Computed values

1. solid solution of 40 mol% ZnTe in CdTe, Li-doped at a level of 10^18 cm⁻³, after growth at 1000 °C with anion share 1: r²SCAN log₁₀(p/cm⁻³) 19.28, base-10 logarithm of the equilibrium solubility in cm⁻³ 21.09, solute supersaturation Δμ -0.975 eV